First-principles data

According to harmonic transition-state theory on RPBE//rev-vdW-DF2, the reaction CHCHCHCHC* → CHCHCHC* + CH* on Al/Rh-terminated RhAl(110) has a log10 of the forward rate constant in s⁻¹ at 200 °C of -5.1, a log10 of the forward rate constant in s⁻¹ at 300 °C of -1.9, a log10 of the forward rate constant in s⁻¹ at 400 °C of 0.3 and a log10 kb (s⁻¹ per site, unit coverages) at 300 °C of 4.6.